Computed values

[r²SCAN+rVV10] wz-Zn0.67Mg0.33O alloyed with Se at an anion fraction of 2.08%, stress-free, Zn32Mg16O47Se SQS supercell, one configuration: (Z*_11 + Z*_22)/2 of Zn, mean, with axis 3 along c = 2.02 e, mean Z*_33 of Zn (3 ∥ c) = 2.06 e, (Z*_11 + Z*_22)/2 of Mg, mean, with axis 3 along c = 1.90 e, mean Z*_33 of Mg (3 ∥ c) = 2.01 e, (Z*_11 + Z*_22)/2 of O, mean, with axis 3 along c = -1.99 e, mean Z*_33 of O (3 ∥ c) = -2.05 e
[PBEsol] α-Ga, r2SCAN-relaxed structure, a < c < b: mean Fermi velocity v_F = 12.4 ×10⁵ m/s
[PBEsol] Pt cluster with 3 atoms on Pt(111), lowest-energy isomer identified, without surface reaction (remark: the same calculation in r2SCAN+rVV10 missed its lab check): energy gain per atom on clustering of isolated adatoms (positive if clustering is favourable) = 0.42 eV, energy required to detach a single atom from the cluster onto the bare surface as an isolated adatom = 0.83 eV, per-atom energy with the bulk metal as zero = 1.00 eV
[scalar-relativistic PBE0] free pair of neutral silicon and phosphorus atoms, lowest-lying state found, measured from the free-atom dissociation limit (remark: not checked against measurements): pair potential V(r) at r = 0.4 Å = 1030.0 eV, pair potential V(r) at r = 0.45 Å = 778.1 eV, pair potential V(r) at r = 0.5 Å = 573.1 eV, pair potential V(r) at r = 0.6 Å = 324.6 eV, pair potential V(r) at r = 0.7 Å = 196.3 eV, pair potential V(r) at r = 0.8 Å = 125.5 eV
[PBEsol ΔSCF on r²SCAN+rVV10 geometries] bare (-111) surface of monoclinic ZrO2, Si atom (in Cl2HSi; bonded to H and 2 Cl, and to O of the surface) of reacted SiHCl3 (split into Cl2HSi (on O and Zr) and Cl (on Zr)), 0.75 nm⁻² coverage (remark: its lab check passed, but had no case like this; other products may be lower): Si 2p3/2 XPS peak position on a binding-energy scale zeroed at the adsorbate-free surface's vacuum level and calibrated with one measured line = 108.00 eV
[r²SCAN+rVV10] (100) TiO2/HfO2 SL (anatase), P21/m phase, 1/1 cation-layer periodicity, no external stress (remark: not checked against measurements): normalised weight w_O at the valence band edge = 0.96, Ti contribution to the conduction band minimum = 0.92, O contribution to the conduction band minimum = 0.08
[r2SCAN] underdense amorphous InGaZnO4 of density 5.24 g/cm³, In atom (bonded to 5 O; 3.83 Å from the defect) at an O vacancy holding one H (charge -1; as H on metal; the missing O was bonded to 2 Ga and 1 Zn; nearest metals Ga at 1.4 Å, Ga at 1.4 Å, Zn at 1.9 Å, Ga at 3.8 Å and In at 3.8 Å) (remark: not checked against measurements; a learned potential made the glass; metals trap two of the electrons, and in HSE06 such forms are almost never as stable as charge +1; without the cell's charged background, about 0.2 eV higher per unit of positive charge; with the core hole its sign may differ): In 1s BE shift (initial state only) vs. mean In BE of the defect-free film = -0.08 eV, initial-state contribution to the In 1s binding energy shift, referenced to the same atom with no defect present = 0.04 eV
[scalar-relativistic r²SCAN] free pair of neutral vanadium and copper atoms, lowest of the calculated electronic states: energy of the highest occupied orbital at an internuclear distance of 0.2 Å = -4.41 eV, energy of the highest occupied orbital at an internuclear distance of 0.25 Å = -5.52 eV, energy of the highest occupied orbital at an internuclear distance of 0.3 Å = -5.13 eV, energy of the highest occupied orbital at an internuclear distance of 0.35 Å = -5.47 eV, energy of the highest occupied orbital at an internuclear distance of 0.4 Å = -5.56 eV, energy of the highest occupied orbital at an internuclear distance of 0.45 Å = -5.34 eV
[r²SCAN on r²SCAN+rVV10 geometries] gaseous tris(N,N'-diisopropylformamidinato)indium (In(iPr-fmd)3), C atom (bonded to 3 H and C; one of 12 alike), molecule in isolation: ground-state Bader charge of C = -0.01 e, q_Bader(C) with the core hole (hole charge included) = -1.09 e, highest minus lowest initial-state C 1s core-level shift (CLS) among like atoms = 0.27 eV
[scalar-relativistic r²SCAN] an isolated pair of neutral Be and Cl atoms, lowest electronic state found, relative to the separate atoms (remark: not checked against measurements): pair potential V(r) at r = 0.7 Å = 84.01 eV, pair potential V(r) at r = 0.8 Å = 56.10 eV, pair potential V(r) at r = 0.9 Å = 36.31 eV, pair potential V(r) at r = 1 Å = 21.97 eV, pair potential V(r) at r = 1.1 Å = 12.02 eV, pair potential V(r) at r = 1.2 Å = 5.398 eV
[HSE06 on r²SCAN geometries] heavily doped GaAs (F-43m) with 3.12% substitution of As by Se ([Se] = 6.9×10²⁰ cm⁻³), neutral dopants arranged periodically, fixed undoped r2SCAN cell, without spin-orbit interaction (remark: this method missed its lab check): shift of the absorption onset to higher energy on filling the rigid bands of the undoped host with as many electrons = 0.795 eV, optical effective mass of the undoped host in the rigid-band approximation at the same electron concentration = 0.196 m_0, ħω_p (unscreened, undoped host in the RBA, equal electron density) = 2.20 eV
[r²SCAN+rVV10] polar orthorhombic HfO2 (space group Pca2₁), (001) epitaxial film, in-plane biaxial strain +1% (remark: not checked against measurements): computed band gap = 4.97 eV
[r²SCAN+rVV10 with HSE06 band edges] GaSb, copper interstitial defect, growth conditions chosen to minimise the dopant's formation energy, Cu chemical potential -0.02 eV referenced to the element (remark: an unsure finite-size correction; a lower state may be missing; the guest may have taken a host atom's site; not checked against measurements): defect formation energy at the valence band maximum (q = -1) = 2.31 eV
[harmonic transition-state theory on r²SCAN+rVV10//rev-vdW-DF2] elementary step Rh(C2H5)F* → Rh(C2H5)* + F* at the Al/Rh-terminated (110) surface of RhAl (remark: the same calculation in rev-vdW-DF2 missed its lab check on barriers): log10(k_f/s⁻¹) at 200 °C = 11.7, log10(k_f/s⁻¹) at 300 °C = 11.9, log10(k_f/s⁻¹) at 400 °C = 12.0, log10 of the reverse reaction rate per site in s⁻¹ at unit coverages and 300 °C = 8.2
[r²SCAN with semicore states] Ga-Zn-O in the amorphous phase (Ga:Zn at. ratio 1:2), O atom (bonded to 2 Ga and 2 Zn at 1.85 to 2.08 Å), pristine, quenched model 1 (remark: such values missed their lab check; a learned potential made the glass): ¹⁷O quadrupolar coupling constant C_Q = -3.95 MHz
[rev-vdW-DF2] SiH2I2 adsorbed on Mo(110), with half a layer of O in threefold hollows (2×1), coverage 0.89 per nm², intact (remark: at best metastable, as a reacted form is lower in r2SCAN+rVV10): shortest adsorbate–surface I–Mo distance = 3.07 Å
[ωB97X-D3(BJ)] gaseous GeH(OH)⁺, doublet, cation of: hydrido(hydroxo)germanium: energy of zero-point vibrations = 0.522 eV
[r2SCAN] O-deficient Si-doped monoclinic HfO2 (P21/c), 6.25% of cations replaced by Si and 1.56% of O sites vacant without charge compensation, stress-free, Hf30Si2O63 SQS supercell, one configuration (remark: not checked against measurements): mean static dielectric constant at fixed strain = 17.7, mean electronic dielectric constant = 4.55, lowest principal low-frequency permittivity at constant strain, electronic plus ionic = 15.0, ε_2^S (static, ε_1^S ≤ ε_2^S ≤ ε_3^S, principal values) = 18.0, largest principal static relative permittivity ε^S = 20.2
[ωB97M-V//ωB97X-D3(BJ)] gas-phase abstraction reaction of Al(C2H5)3 with CH3 to give Al(C2H4)(C2H5)2 and CH4: heat of reaction ΔH at 298 K = -79.0 kJ/mol, Gibbs free energy of reaction at 100 °C and 1 bar = -74.3 kJ/mol, Gibbs free energy of reaction at 200 °C and 1 bar = -73.5 kJ/mol, Gibbs free energy of reaction at 300 °C and 1 bar = -72.9 kJ/mol, Gibbs free energy of reaction at 400 °C and 1 bar = -72.2 kJ/mol
[harmonic transition-state theory on RPBE//rev-vdW-DF2] N2H4(ads) → NH2NH(ads) + H(ads) on Ru(0001) at a PhEt precoverage of 1.3 nm⁻², 1.59 nm² cell, PhEt: ethylbenzene: log10(k_f/s⁻¹) at 200 °C = 4.2, log10(k_f/s⁻¹) at 300 °C = 5.8, log10(k_f/s⁻¹) at 400 °C = 6.9, log10 of the reverse reaction rate per site in s⁻¹ at unit coverages and 300 °C = -0.6
[r2SCAN] peroxide defect formed by hole self-trapping (charge state +2) in amorphous In-Ga-Zn-O (In:Ga:Zn = 5:1:3), on atoms within a few Å of an O site at the top of the valence band, originally bonded to Zn at 1.95 Å, Zn at 2.05 Å, In at 2.15 Å, In at 2.19 Å, Fermi level at the conduction band minimum, against the perfect film (remark: a learned potential made the glass; not checked against measurements, and a related check on crystals missed; one site in one model; the holes would rather be in the valence band): formation energy in charge state +2 = 2.62 eV
[HSE06] Ge at the Se site of monolayer GeSe in its puckered, phosphorene-type phase (free-standing) (remark: the same atoms are lower as another defect; not checked against measurements): formation energy when neutral (from diamond-structure Ge and solid Se) = 2.23 eV, formation energy of the neutral defect under Ge-rich conditions = 1.87 eV, formation energy of the neutral defect under Se-rich conditions = 2.59 eV
[rev-vdW-DF2//r²SCAN+rVV10] dimerized Si(100)-(2×1) surface saturated with one H atom per dimer atom, full inhibitor layer of acetic acid (bound by AcOH + H* → C2H3O2* + H2), inhibitor coverage 6.8 nm⁻² (molecules), 1.18 nm² cell (remark: r2SCAN+rVV10 missed its lab check on layers' densities and losses; this layer may not form): mean reaction energy per molecule = -0.71 eV, reaction energy for refilling the vacancy left by the most weakly bound molecule = -0.68 eV
[r²SCAN-D4/SMD//B3LYP-D4] the aqueous cleavage of the Ge-F bond of Ge(OH)3-F by H2O2 (keeping its O-O bond), 3 further explicit waters, etchant at 1 mol/L, associative path (remark: this method missed its lab check; in ωB97M-V/SMD it lies below a neighboring minimum, so is no barrier from that side): free energy of the hydrogen-transfer transition state TS2 with respect to the isolated reactants at 25 °C = 9.6 kJ/mol